Computed values

| Formula | Symmetry | Method | Remark | ΔH_mix relative to CPb3 (Pmmn) and CSn3 (Pmmn) [meV per atom] |
|---|---|---|---|---|
| CPb2Sn | No. 31 | PET-OMat-S (machine-learned potential) | doubtful: the cell and its end members may not have kept one structure | 41.42 |